{"compound": "CaSn2S3", "space_group": "I4/mmm", "method": "DFT-PBEsol", "volume per atom [A^3/atom]": 23}